Simulation summary

DFT (r2SCAN) gives FORh in Pnma a mass per unit volume of 6.74 g/cm³ and an E<sub>coh</sub> of 4.30 eV per atom. r²SCAN+rVV10 gives Cu<sub>2</sub>Ge<sub>2</sub>MoTe<sub>5</sub> in P-1 a mass per unit volume of 6.61 g/cm³, an energy relative to competing phases of 44 meV atom⁻¹, an E<sub>coh</sub> of 3.61 eV per atom and a Fermi-level density of states of 0.20 per eV per atom.